{"formula": "Hf4AlC3", "sg": "P63/mmc, #194", "xc": "r2SCAN meta-GGA", "rms displacement along one axis at 0 K (Hf) [Å]": 0.026, "rms displacement along one axis at 0 K (Al) [Å]": 0.060, "rms displacement along one axis at 0 K (C) [Å]": 0.050}